PdCuNiSn in Pmn2₁
functional: DFT (PBE)
density of states within about 0.2 eV of the Fermi level: 0.514 states/eV per atom

Ge3Sn3N8 in Pm
functional: DFT (PBEsol)
mean distance from the Sn site to its 4 nearest neighbours: 2.023 Å

K₂LiCr₃F₁₂ in R-3m
functional: PBE+U
largest spin moment on one atom: 2.900 μB

Ba₂ZrPbO₆ in Fm-3m
functional: DFT (PBEsol)
mean electron effective mass: 0.37 m_e

SrInMnO₄ in Pnma
functional: r2SCAN meta-GGA
computed gap between filled and empty bands at the mesh's k-points, which can be wider than the band gap (0 if under 0.1 eV): 0.84 eV

K6NI3 in Fm-3m
functional: r2SCAN+D3(BJ)
remark: doubtful: it includes the strain energy of another functional's geometry
formation energy: -0.94 eV/atom

alpha-W₂C in P-3m1, (0001) biaxial strain, ε = -1.6%
functional: MACE-MPA-0 (machine-learned potential)
lowest optical phonon at the zone centre (negative if imaginary): 83.64 cm⁻¹

ordered ZrS₁.₂₅Se₀.₇₅ in Pm
functional: PBE+D3(BJ)
density of states within about 0.4 eV of the Fermi level: 0.220 states/eV per atom